First-principles data

Q: What does GFN1-xTB (tight binding) give for InGaPAs in P-4m2 (+1.5% biaxial strain in the (001) plane, other dimensions held)?
A: The lowest zone-center optical phonon frequency (negative if imaginary) is 38.09 cm⁻¹.